S on O's site next to Sn on Si's site in alpha-quartz SiO2 (P3221) (net spin 1 μB at charge +1 and 0 μB at charge 0) was studied in HISS + one-dimensional multiphonon theory with HSE06 coupling (remark: depends on where the coupling is taken; such values missed their lab check badly, and real capture can be far faster), where its direct multiphonon-emission cross section for valence-band hole capture at 300 K, q = 0 equals 1.1e-16 cm².

Within rev-vdW-DF2//r²SCAN+rVV10, the reaction GeH3SiH3(g) → GeH3* + SiH3* (dissociative adsorption; the two halves go to facing atoms of two dimer rows) at whichever two nearby dimer atoms give the lowest path (bare Ge and bare Ge) on clean Ge(001)-2×1 (2.56 nm² cell) (remark: r2SCAN+rVV10 missed its lab check on barriers) is found to have an activation energy from the adsorbed state of 0.59 eV, a transition state energy with respect to the isolated reactants of 0.08 eV, a reverse barrier of 1.31 eV and an overall activation energy, largest rise from any state to a later one of 0.59 eV.

A Cu atom occupying an Al lattice site (Cu_Al) in luzonite-type Ga0.75Al0.25As (atomically ordered alloy, each species in equilibrium with its pure elemental phase) was studied in r²SCAN with HSE06 band edges (remark: not checked against measurements), where its defect formation enthalpy with the Fermi energy at midgap equals 1.96 eV and its ground-state defect charge for EF − EV = Eg/2 equals -1 e.

An ordered monolayer of the phosphonic acid C6H6F9O3P (R-PO(OH)2 → RPO3H* + ½ H2, R = 1H,1H,2H,2H-perfluorohexyl) on clean rhodium (111) surface (surface density 2.3 molecules per nm², 1 in each cell) was studied in r²SCAN+rVV10 on rev-vdW-DF2 geometries (remark: this kind of calculation missed its lab check; such changes were mostly too negative), where its work-function modification Δϕ due to the coating equals -0.49 eV.

Within RPBE//rev-vdW-DF2, the reaction AlCl3* → AlCl2* + Cl* on Al/Sc-terminated Al3Sc(111) precovered with 16.4 Al per nm² (1.16 nm² cell) (remark: the surface itself rearranges; further bonds break past the saddle) is found to have a saddle-point energy with respect to the gaseous reactant of -0.57 eV and a ΔETS relative to the clean surface (gas-phase reference for both) of 0.21 eV.

a Ge dangling bond (backed by three Ge) with added F near the interface of GeO2 on Ge(001) (model 2) (2.3 Å from interface 1 on the Ge side) was studied in HISS (remark: one site in one model; the site was built around H, so may be tight; a lower structure may be missing; not checked against measurements), where its binding energy of F relative to a free F atom (positive if bound), charge state 0 before and after binding equals 4.75 eV, its binding energy relative to an isolated F atom with the Fermi level at the Ge valence band maximum (positive = bound) equals 4.75 eV, its binding energy relative to an isolated F atom with the Fermi level at Ge midgap (positive = bound) equals 4.55 eV and its binding energy relative to an isolated F atom with the Fermi level at the Ge conduction band minimum (positive = bound) equals 4.08 eV.

Within transition-state theory on r²SCAN+rVV10, the reaction Se-Se + HCl → Se-Cl + H-Se of one molecule with one Se-Se bond in a-As2Se3 (at one 2.35 Å bond picked for a low transition state and for a low product, with the attacked Se bonded to 1 Se and 1 As, and the leaving Se to 1 Se and 1 As at an angle of 92° to the bond) (remark: not checked against measurements; a learned potential made the glass; the highest of 2 saddles; no tunnelling or back reaction) is found to have a log10 of the frequency factor in s⁻¹ at 900 °C, zero-point term included of 12.1.

Within HSE, a NH2-treated Si dangling bond (N3 back-bonded) near the Si3N4/GaN interface on the polar faces (a-Si3N4/GaN(000-1) N-face, interface 2, 1.0 Å into the a-Si3N4) (remark: one site in one model) is found to have a total spin magnetic moment (q = +1) of 1 μB and a largest atomic Hirshfeld spin population, on N, charge state +1 of 0.75 μB.

Within r²SCAN, an O atom (of a hydroxyl; neighbours Zn at 1.97 Å (which has 5 O), Zn at 2.00 Å (4 O), Zn at 2.02 Å (4 O); H at 1.000 Å; 1.0 Å from the defect) at interstitial H (charge -1; as a hydroxyl; nearest metals Zn at 2.2 Å, Zn at 2.4 Å, Zn at 2.5 Å, Zn at 2.5 Å and Zn at 2.6 Å) in a-In-Zn-O (cation ratio In:Zn = 1:3) (remark: not checked against measurements; a learned potential made the glass; it may ionize in a larger cell; metals trap two of the electrons, and in HSE06 such forms are almost never as stable as charge +1; without the cell's charged background, about 0.2 eV higher per unit of positive charge; with the core hole its sign may differ) is found to have an initial-state O 1s core-level shift (CLS) from the mean O binding energy in the defect-free film of 0.36 eV and an initial-state O 1s core-level binding energy shift relative to the same atom in the defect-free structure of 0.42 eV.

A C atom (in C7H11NTi; bonded to 3 H and N; one of 2 alike) of the adsorbed product of the step O-H* + O-Ti(C5H5)(NMe2)2* → (O)2Ti(C5H5)(NMe2)* + HNMe2 (earlier: TiCp(NMe2)3 binds at O-H and loses NMe2 as HNMe2) on anatase TiO2(001) hydroxylated to 4.7 terminal OH groups/nm² (surface coverage 0.78 nm⁻²) was studied in r²SCAN+rVV10 (remark: the real surface's full reconstruction is left out; the product may have lower forms), where its shortest C-H bond distance equals 1.09 Å, its longest C–H bond length equals 1.10 Å, its bond length d(C-N) equals 1.45 Å and its height h above the top non-H atom of the adsorbate-free slab equals 2.4 Å.

Interstitial Pt (Pt_i) in ordered In0.25Al0.75P (P-43m) (ordered phase of the alloy) was studied in r²SCAN with HSE06 band edges (remark: a lower state may be missing; spin-orbit coupling matters here, and is left out; less sure for a partly filled d or f shell; a charge may not be stable; the host's gap may be too narrow), where its ε(2+/1+) − Ev equals 0.15 eV and its Ec − ε(2+/1+) equals 2.25 eV.

an N vacancy with added 2 H near the interface of pseudomorphic Al0.25Ga0.75N on GaN(0001) (1.0 Å into the Al0.25Ga0.75N from interface 1, the Ga face, (0001), of GaN against Al0.25Ga0.75N) was studied in r²SCAN (remark: one site in one model; the same calculation in HSE06 missed its lab check), where its ε(+3/+1) − E_VBM, GaN equals 0.38 eV.

Within r²SCAN-D4/SMD//B3LYP-D4, the aqueous cleavage of the Si-Br bond of Si(SiH3)3-Br (a cluster model of silicon after a halogen's etch) by HF (3 further explicit waters, etchant at 1 mol/L, associative path) (remark: this method missed its lab check; the change with temperature is unreliable) is found to have a log10(k_Eyring/s⁻¹) per bond at 80 °C with 1 mol/L etchant of 6.8.

Within r²SCAN+rVV10, ZB Al0.75Sc0.25N:Ti,C (8.33% of cations replaced by Ti, 8.33% of anions by C) (σ = 0, single SQS configuration, Al32Sc12Ti4C4N44) is found to have a V per cation of 23.14 Å³.

Within transition-state theory on HSE06-D3(BJ)//r²SCAN+rVV10, the ligand transfer F* + SiCl3(CH3) → Cl* + SiFCl2(CH3), which hands Cl to a top Zr atom (originally bonded to 6 F) on β-ZrF4(100) surface (1.54 nm² surface cell) (remark: r2SCAN+rVV10 missed its lab check on barriers) is found to have a lg(r/s⁻¹) per free surface site at 150 °C, starting from the gas at a pressure of 1 Torr of -3.4, a lg(r/s⁻¹) per free surface site at 250 °C, starting from the gas at a pressure of 1 Torr of -2.8, a lg(r/s⁻¹) per free surface site at 350 °C, starting from the gas at a pressure of 1 Torr of -2.4, a lg(k/s⁻¹) at 150 °C, reactant already adsorbed of 1.3, a lg(k/s⁻¹) at 250 °C, reactant already adsorbed of 3.3 and a lg(k/s⁻¹) at 350 °C, reactant already adsorbed of 4.7.

Within LC-ωPBE-D3(BJ)/SMD//B3LYP-D4, the oxidative attack of Br2 on the Al–P bond of the Al(OH)2(H2O)–PH2 cluster model of AlP in water (extra explicit H2O: 3, etchant: 1 mol/L, reaction type: multistep oxidation) (remark: this method missed its lab check; no saddle was found, so a constrained structure stands in for it; in ωB97M-V/SMD it lies below a neighboring minimum, so is no barrier from that side; includes the metal's uptake of water; the metal may hold too few waters) is found to have a free energy of TS1 with respect to the isolated reactants, P-Br bond formation plus Br-Br rupture, 25 °C of 0.6 kJ/mol and a Gibbs energy at 25 °C of the second transition state, where the aluminum–phosphorus bond breaks, referenced to infinitely separated reactants of -208.7 kJ/mol.

a freestanding (001)-oriented Hf0.5Zr0.5O2 thin film 6 cation layers thick, cut from the ferroelectric orthorhombic Pca2_1 phase (polar axis c, Hf and Zr in alternate planes, 1×2 cell, with 2 × (OH⁻ added on the positive face and H⁺ added on the negative face), doped with 1 N for O and 1 F for O per 53 Å² cell, dopants in the outermost cation layer at the polarization's positive face) was studied in PBEsol on r²SCAN+rVV10 geometries (remark: the same calculation in r2SCAN+rVV10 missed its lab check; includes a lasting rearrangement of the host), where its ΔE_seg referenced to the centre of the slab (negative favours segregation) equals -1.469 eV per N.

Within ωB97X-D3(BJ), gaseous NbCl5(SMe2) (name: pentachloro(dimethyl sulfide)niobium) is found to have an E_ZPE of 2.336 eV.

Within GGA-PBEsol, randomly placed Si vacancies in Co2Si (Pnma) (3.1 per 100 lattice sites, or 9% of the Si sites, begun with parallel moments) is found to have an RMS atomic displacement from lattice sites of 0.07 Å and a greatest principal strain in any simulation cell with respect to the perfect crystal of equal volume, uncertain by ≤2 points of 0.7 %.

Within GGA-PBEsol, perovskite SrZrO3 with 2 Zr replaced by Sn in a supercell of 8 formula units (single SQS, zero stress, space group P21/m, pseudocubic axes a ≤ b ≤ c) (remark: not checked against measurements) is found to have a unit-cell edge length a of 4.075 Å, a lattice constant b of 4.079 Å, a c of 4.081 Å, a cell volume divided by the number of formula units of 67.82 Å³, a mean interoctahedral B–X–B bond angle of 155.7 ° and a largest cell-angle deviation Δθ_max from 90° of 0.4 °.

Within r²SCAN, a Ga atom (bonded to 4 O; 3.63 Å from the defect) at an O vacancy with one H 2.5 Å away (charge -1; as H on metal; the missing O was bonded to 1 Ga and 3 Zn; the metals nearest to the vacant site are Ga at 1.6 Å, Zn at 1.6 Å, Zn at 1.7 Å, Zn at 2.5 Å and Ga at 3.2 Å) in a-Ga-Zn-O (cation ratio Ga:Zn = 1:5) (remark: such values missed their lab check; a learned potential made the glass; metals trap two of the electrons, and in HSE06 such forms are almost never as stable as charge +1) is found to have a NQCC C_Q for Ga-71 of -18.1 MHz and an asymmetry parameter η of the electric field gradient tensor of 0.65.

Within ωB97M-V/SMD//B3LYP-D4, H2O2-mediated oxidation of the Si–Si bond of Si(OH)3-Si(SiH3)(GeH3)2 (a molecular model of SiGe) in water (extra explicit H2O: 3, etchant: 1 mol/L, reaction type: multistep oxidation) (remark: this method missed its lab check) is found to have an electronic energy of the pre-reaction complex with respect to the separated reactants of -50.0 kJ/mol, an electronic energy ΔE of transition state 1 (hydrogen transfer and Si–O bond formation) referenced to the free reactants of 4.2 kJ/mol, an electronic energy change on forming the intermediate adduct from the isolated reactants of 1.4 kJ/mol, an electronic energy of the second transition state relative to the separated reactants (Si-O forms, Si-Si breaks, O-O breaks and 2 H transfers) of 31.1 kJ/mol and an electronic energy of the exit-channel complex relative to the separated-reactant asymptote of -573.2 kJ/mol.

B on Si's site next to C on Si's site in 4H-SiC (P63mc) (in its lowest form at each charge) was studied in r²SCAN (remark: not checked against measurements), where its minimum principal component of the elastic dipole tensor for q = 0 (positive = expansive) equals -23.0 eV, its P2 (q = 0), elastic dipole tensor eigenvalue with P1 ≤ P2 ≤ P3 (positive for expansion) equals -21.6 eV and its elastic dipole tensor, max. principal value (q = 0, > 0 for expansion) equals -11.7 eV.

Within HISS, an Au atom occupying a Si lattice site (Au_Si) in zinc-blende Si0.5Ge0.5 (ordered alloy, total magnetic moment 1 μB for q = 0 and 0 μB for q = -1) (remark: the spin is unsure; a lower electronic state was found; such values missed their lab check) is found to have a photon energy of vertical emission on electron capture at charge 0, if radiative of 0.62 eV, an E_opt (vertical), electron photoionization to the conduction band from charge -1 of 0.89 eV, an Eem for hole capture at q = -1 (vertical, if radiative) of 0.46 eV and an E_abs for hole photoemission to the valence band from q = 0 (vertical) of 0.73 eV.

an interfacial O vacancy in the SiO2/Si(001) model 2 (1.4 Å into the Si from interface 1, total charge 0, reaction: Si-Si + H2S → Si-SH + H-Si) was studied in HISS (remark: one path at one site in one model; may include a change elsewhere in the stack; not checked against measurements), where its barrier for the forward reaction equals 1.35 eV, its reverse barrier equals 1.96 eV and its energy change of the reaction (products minus reactants) equals -0.62 eV.

An In atom (bonded to 5 O; 2.79 Å from the defect) at an O vacancy (charge +2; the missing O was bonded to 3 In; nearest metals In at 2.3 Å, In at 2.7 Å, In at 2.8 Å, Zn at 2.9 Å and Zn at 3.0 Å) in amorphous In-Zn oxide (In:Zn = 2:1) was studied in LAK on r²SCAN geometries (remark: such values missed their lab check, which had only other elements; a learned potential made the glass; includes a lasting rearrangement of the glass), where its C_Q (e²qQ/h) of ¹¹⁵In equals 218 MHz.

The Na–Y complex (Na_Sn–Y_Sn) in α-SnO (P4/nmm) (net charge 0 e) was studied in r²SCAN, where its average net Bader charge of 2 oxygen atoms at a distance of 1.5 Å from the defect centre equals -1.36 e, its average net Bader charge of 4 oxygen atoms at a distance of 3.1 Å from the defect centre equals -1.34 e, its average net Bader charge of 4 tin atoms at a distance of 3.2 Å from the defect centre equals 1.32 e, its q_Bader(Sn) for one atom 4.1 Å from the defect center equals 1.33 e, its q_Bader(Sn) for one atom 4.2 Å from the defect center equals 1.32 e and its q_Bader(Sn) for one atom 4.8 Å from the defect center equals 1.29 e.

Within GGA-PBEsol, polar orthorhombic (Pca21) HfO2 with Lu on 6.25% of the cation sites and compensating vacancies on 1.56% of the O sites ((001)-oriented film at -2% epitaxial strain, biaxial, one Hf30Lu2O63 special quasirandom structure, uniform switching through the Pbcm phase, oxygen ions passing through the cation planes) (remark: the same calculation in r2SCAN+rVV10 missed its lab check; real films switch at far lower fields) is found to have an Ec (intrinsic, max. path slope, forward) of 20.9 MV/cm and an ideal coercive field from the steepest point of the switching energy profile, backward of 21.1 MV/cm.

Within rev-vdW-DF2//r²SCAN+rVV10, the reaction N (adatom) + Si (top layer) → N (top layer) + Si (adatom) (an adatom's exchange into the top layer) on clean Si0.5Ge0.5(001)-(2×1) strained to Si (−2.0%) (2.36 nm² surface cell) (remark: not checked against measurements; a bare dimer is flat rather than buckled in some state; may be too high, as neighbouring dimers tilt alike at a saddle; one random arrangement of the alloy) is found to have a forward barrier from an intermediate state of 1.03 eV and a reverse reaction barrier, largest minimum-to-saddle-point rise of 0.53 eV.

an extra Ag atom in amorphous SiO2 of ordinary density, built by bond switching (charge 0, mean over cells) was studied in PBEsol on r²SCAN geometries (remark: not checked against measurements; the glass is a bond-switching model; a lower path may be missing), where its barrier to diffuse 10 Å from its lowest-energy site equals 0.50 eV.

Within G0W0@ωB97X-D3(BJ)//ωB97X-D3(BJ), gaseous AlBr3(CO) (name: tribromo(carbonyl)aluminium) (remark: not checked against measurements) is found to have an electron binding energy of occupied level 8, numbered downward from the highest with degenerate levels taken together of 21.5 eV, an electron binding energy of occupied level 9, numbered downward from the highest with degenerate levels taken together of 24.1 eV and an electron binding energy of occupied level 10, numbered downward from the highest with degenerate levels taken together of 37.9 eV.

SiH3 on Cp-precovered Mo(110) (2.3 Cp/nm²) (surface cell area 1.75 nm²) was studied in r²SCAN+rVV10//rev-vdW-DF2 (remark: the same calculation in rev-vdW-DF2 missed its lab check on clean surfaces), where its formation energy relative to SiH4(g) and H2(g) equals -2.51 eV.